crystal & space group & system & functional & remark & result \\
\hline
orthorhombic Zr3N4 & - & Nb_Zr defect, 4c (0.07, 0.25, 0.12) & r²SCAN with HSE06 band edges & further charges may be stable & number of singly occupied orbitals in the +1 charge state 0.00; number of singly occupied orbitals in the 0 charge state 1 \\
triclinic AlVO4 & P-1 & O_i defect & r²SCAN with HSE06 band edges & - & number of singly occupied orbitals in the +3 charge state 1; number of singly occupied orbitals in the +2 charge state 0.00; number of singly occupied orbitals in the +1 charge state 1; number of singly occupied orbitals in the 0 charge state 0.00; number of singly occupied orbitals in the -1 charge state 1; number of singly occupied orbitals in the -2 charge state 0.00 \\
monoclinic MgTi2O2(PO4)2 & P21/c & N_O defect, 4e Wyckoff site, (x, y, z) = (0.26, 0.51, 0.18) & r²SCAN with HSE06 band edges & - & number of singly occupied orbitals in the +1 charge state 2; number of singly occupied orbitals in the 0 charge state 1; number of singly occupied orbitals in the -1 charge state 0.00 \\
CdI2-type NiO2 & - & N_O defect & r²SCAN+rVV10 with HSE06 band edges & - & number of singly occupied orbitals in the +1 charge state 0.00; number of singly occupied orbitals in the 0 charge state 1; number of singly occupied orbitals in the -1 charge state 0.00 \\